Simulation summary

the reaction CH3CH2I* → CH2CH2I* + H* on Mo(110) precovered with 2.3 acac per nm², 1.75 nm² cell, acac: acetylacetonate
functional: harmonic transition-state theory on optB88-vdW//rev-vdW-DF2
remark: the same calculation in rev-vdW-DF2 missed its lab check on clean surfaces' barriers; the layer has a lower arrangement that the search missed; the path may rise further; only an estimate, as no saddle converged; may be too fast, as any rise to the separated fragments isn't counted; a reactant or product has no intact minimum; further bonds break past the saddle
lg(k_fwd/s⁻¹) at 200 °C: 6.6
lg(k_fwd/s⁻¹) at 300 °C: 7.4
lg(k_fwd/s⁻¹) at 400 °C: 8.0

reaction Rh(CH2CHCH2)* → Rh* + CH2CHCH2* on Al/Rh-terminated RhAl(110) precovered with 3.0 Cl per nm², supercell area of 1.01 nm²
functional: harmonic transition-state theory on RPBE//rev-vdW-DF2
remark: the layer rearranges into a higher form than its reference, and a lower one may exist; DFT didn't follow the whole path
lg(k_fwd/s⁻¹) at 200 °C: 0.5
lg(k_fwd/s⁻¹) at 300 °C: 2.6
lg(k_fwd/s⁻¹) at 400 °C: 4.2

elementary step CH3CH(CH3)OH* → CH3CH(CH3)O* + H* on CH2CHCH2-covered Rh(111) with 3.0 preadsorbed CH2CHCH2 per nm², supercell area of 1.01 nm²
functional: harmonic transition-state theory on optB88-vdW//rev-vdW-DF2
remark: the same calculation in rev-vdW-DF2 missed its lab check on clean surfaces' barriers; may be too fast, as any rise to the separated fragments isn't counted
lg(k_fwd/s⁻¹) at 200 °C: 5.3
lg(k_fwd/s⁻¹) at 300 °C: 6.4
lg(k_fwd/s⁻¹) at 400 °C: 7.2

the reaction CH2C(C)CC* → CHC(C)CC* + H* on Al/Ru-terminated RuAl(110)
functional: harmonic transition-state theory on optB88-vdW//rev-vdW-DF2
remark: the same calculation in rev-vdW-DF2 missed its lab check on barriers
lg(k_fwd/s⁻¹) at 200 °C: 2.2
lg(k_fwd/s⁻¹) at 300 °C: 4.0
lg(k_fwd/s⁻¹) at 400 °C: 5.4
lg(k_rev/s⁻¹) at 300 °C, site-normalised, unit coverages: 9.3

Al(CH3CH(CH2)CH3)2(a) + ZrBr4(a) → Al(CH3CH(CH2)CH3)2Br(a) + ZrBr3(a) on Al-terminated D023-ZrAl3 (110)
functional: harmonic transition-state theory on RPBE//rev-vdW-DF2
remark: further bonds break past the saddle
log10 of the forward rate constant in s⁻¹ at 200 °C, per site at unit coverages: 6.1
log10 of the forward rate constant in s⁻¹ at 300 °C, per site at unit coverages: 7.3
log10 of the forward rate constant in s⁻¹ at 400 °C, per site at unit coverages: 8.2
lg(k_rev/s⁻¹) at 300 °C, site-normalised, unit coverages: 11.3

reaction Ru(CH2CHCHCH2)(PhEt)* + O* → Ru(cyclo[C(CHCH3)CHCHCHCHCH])(CH2CHCHCH2)* + OH* on Ru(0001), PhEt: ethylbenzene
functional: harmonic transition-state theory on rev-vdW-DF2
remark: this method missed its lab check on barriers; a bond is so stretched that an adsorbate may be little more than its pieces; the barrier may be too low, as DFT didn't follow the whole path; the barrier may be far too high, as the path may not begin at the reactant's lowest pose
log10 of the forward rate constant in s⁻¹ at 200 °C, per site at unit coverages: -5.3
log10 of the forward rate constant in s⁻¹ at 300 °C, per site at unit coverages: -2.2
log10 of the forward rate constant in s⁻¹ at 400 °C, per site at unit coverages: 0.0

reaction IrCp(CO)2* → IrCp(CO)* + CO* on Ir(111) precovered with 3.7 NH per nm², supercell area of 1.61 nm²
functional: harmonic transition-state theory on rev-vdW-DF2
remark: this method missed its lab check on clean surfaces' barriers; an adsorbate's ring lies on the surface, and has nearly left its metal; the layer has a lower arrangement that the search missed; the search may have missed a lower arrangement of the layer; may be too fast, as any rise to the separated fragments isn't counted
lg(k_fwd/s⁻¹) at 200 °C: 8.1
lg(k_fwd/s⁻¹) at 300 °C: 9.0
lg(k_fwd/s⁻¹) at 400 °C: 9.6

the reaction SiH2I* → SiHI* + H* on Si-terminated HfSi(210) (axes b < c < a)
functional: harmonic transition-state theory on r2SCAN+rVV10//rev-vdW-DF2
remark: the same calculation in rev-vdW-DF2 missed its lab check on barriers; the barrier may be far too high, as the path may not begin at the reactant's lowest pose
lg(k_fwd/s⁻¹) at 200 °C: 8.8
lg(k_fwd/s⁻¹) at 300 °C: 9.5
lg(k_fwd/s⁻¹) at 400 °C: 10.1
lg(k_rev/s⁻¹) at 300 °C, site-normalised, unit coverages: 10.3

reaction Ti(N(CH3)2)2Cl2* → Ti(N(CH3)2)2Cl* + Cl* on Si/Ti-terminated C54-TiSi2(131) (axes a < b < c)
functional: harmonic transition-state theory on optB88-vdW//rev-vdW-DF2
remark: the same calculation in rev-vdW-DF2 missed its lab check on barriers; the saddle has no imaginary mode on a rigid slab; it probably has a faster way to split
lg(k_fwd/s⁻¹) at 200 °C: 8.2
lg(k_fwd/s⁻¹) at 300 °C: 9.1
lg(k_fwd/s⁻¹) at 400 °C: 9.7
lg(k_rev/s⁻¹) at 300 °C, site-normalised, unit coverages: -1.1
log10 γ at 300 °C, γ = reaction probability per gas-surface collision: 0.0

the reaction IrCl(CO)3* → Ir(CO)3* + Cl* on Al/Ir-terminated IrAl(110) precovered with 5.9 CH3 per nm², 1.02 nm² cell
functional: harmonic transition-state theory on r2SCAN+rVV10//rev-vdW-DF2
remark: the same calculation in rev-vdW-DF2 missed its lab check on clean surfaces' barriers; the saddle has no imaginary mode on a rigid slab; may be too fast, as any rise to the separated fragments isn't counted
lg(k_fwd/s⁻¹) at 200 °C: 7.2
lg(k_fwd/s⁻¹) at 300 °C: 8.1
lg(k_fwd/s⁻¹) at 400 °C: 8.8
log10 of the unblocked reaction probability per gas-surface encounter at 300 °C (no blocking by the layer): 0.0

the reaction MoOBr4* → MoBr4* + O* on Si-terminated Mo5Si3(110)
functional: harmonic transition-state theory on r2SCAN+rVV10//rev-vdW-DF2
remark: the same calculation in rev-vdW-DF2 missed its lab check on barriers; the barrier may be far too high, as the path may not begin at the reactant's lowest pose
lg(k_fwd/s⁻¹) at 200 °C: 6.3
lg(k_fwd/s⁻¹) at 300 °C: 7.5
lg(k_fwd/s⁻¹) at 400 °C: 8.3
lg(k_rev/s⁻¹) at 300 °C, site-normalised, unit coverages: 4.1
log10 γ at 300 °C, γ = reaction probability per gas-surface collision: 0.0

reaction Co(acac)3* → Co(acac)2* + acac* on Co/Si-terminated CoSi2(110), acac: acetylacetonate
functional: harmonic transition-state theory on rev-vdW-DF2
remark: this method missed its lab check on barriers; DFT didn't follow the whole path
lg(k_fwd/s⁻¹) at 200 °C: 6.7
lg(k_fwd/s⁻¹) at 300 °C: 8.0
lg(k_fwd/s⁻¹) at 400 °C: 9.0
lg(k_rev/s⁻¹) at 300 °C, site-normalised, unit coverages: -10.8
log10 γ at 300 °C, γ = reaction probability per gas-surface collision: 0.0

dissociation of adsorbed MoCl4 into adsorbed MoCl3 and Cl on the H-covered, Si-terminated Mo3Si(110) surface (14.8 H nm⁻²), supercell area of 1.35 nm²
functional: harmonic transition-state theory on rev-vdW-DF2
remark: this method missed its lab check on clean surfaces' barriers; an adsorbed state may be short-lived; the saddle has no imaginary mode on a rigid slab; the layer rearranges into a higher form than its reference, and a lower one may exist; may be too fast, as any rise to the separated fragments isn't counted
lg(k_fwd/s⁻¹) at 200 °C: 7.9
lg(k_fwd/s⁻¹) at 300 °C: 8.7
lg(k_fwd/s⁻¹) at 400 °C: 9.3

H2* → 2 H* on silicon-terminated tetragonal MoSi2(112) precovered with 8.1 chlorine atoms per square nanometre, supercell area of 1.24 nm²
functional: harmonic transition-state theory on r2SCAN+rVV10//rev-vdW-DF2
remark: the same calculation in rev-vdW-DF2 missed its lab check on clean surfaces' barriers; the surface itself rearranges; the layer rearranges into a lower form than its reference; the layer has a lower arrangement that the search missed; counts from the reactant's rearranged layer; may include a further rebuilding of the surface; DFT didn't follow the whole path
lg(k_fwd/s⁻¹) at 200 °C: 3.0
lg(k_fwd/s⁻¹) at 300 °C: 4.2
lg(k_fwd/s⁻¹) at 400 °C: 5.1

the reaction Cu(dmap)2* → Cu(CH3N(CH3)CH2CH(CH2)O)(dmap)* + H* on Al-terminated θ-CuAl2(001) precovered with 3.8 CH3 per nm², 1.83 nm² cell, dmap: 1-dimethylamino-2-propoxide
functional: harmonic transition-state theory on RPBE//rev-vdW-DF2
remark: the surface itself rearranges; the layer rearranges into a higher form than its reference, and a lower one may exist; a pose with a barely broken bond is lower; an adsorbed state may be short-lived; the search may have missed a lower arrangement of the layer; may be too fast, as any rise to the separated fragments isn't counted
lg(k_fwd/s⁻¹) at 200 °C: -2.4
lg(k_fwd/s⁻¹) at 300 °C: 0.2
lg(k_fwd/s⁻¹) at 400 °C: 2.1

dissociation of adsorbed CH3NC(CH3)NCH2 into CH3NC(CH3)NCH* and H* on Al-terminated NiAl(100)
functional: harmonic transition-state theory on r2SCAN+rVV10//rev-vdW-DF2
remark: the same calculation in rev-vdW-DF2 missed its lab check on barriers
lg(k_fwd/s⁻¹) at 200 °C: 2.1
lg(k_fwd/s⁻¹) at 300 °C: 3.9
lg(k_fwd/s⁻¹) at 400 °C: 5.2
lg(k_rev/s⁻¹) at 300 °C, site-normalised, unit coverages: 6.4
log10 γ at 300 °C, γ = reaction probability per gas-surface collision: 0.0